HSE06 gives Cu2GeAs2 (space group I-42d, No. 122) (at the lattice parameters of Cu2GeP2) a calculated band gap of 0.00 eV. optB88-vdW gives W3S2Se4 (space group P3m1) (+1% uniaxial strain along [11-20]) a calculated band gap of 0.73 eV. rMGGAC predicts that NaB6C (space group Amm2, No. 38) has a calculated band gap of 1.94 eV. GW (G₀W₀@r2SCAN) predicts that Cd2Zn3Se3Te2 (space group R3m, No. 160) (pressurized to 1 GPa) has a calculated band gap of 1.03 eV. LAK gives Sc3RuIr2Pb3 (space group P-62m) a calculated band gap of 0.00 eV. HSEsol gives MgVBr6 (space group R-3, No. 148) ((0001) in-plane biaxial strain of +3%, no out-of-plane cell relaxation) (remark: doubtful: the run may have ended in a false, metastable or unconverged electronic or spin state) a calculated band gap of 0.00 eV. HSE06 gives Ag2SnSSe2 (space group Cmc21, No. 36) (sheared by +3.38% between the [010] and [100] axes) a calculated band gap of 0.92 eV. PBEsol+D3(BJ) gives CuInTe2 (space group I-42d, No. 122) ((001) in-plane biaxial strain of +2%, no out-of-plane cell relaxation) a calculated band gap of 0.00 eV. When unstrained CuInTe2 (chalcopyrite, I-42d) is measured, the band gap is 0.95 eV (298 K).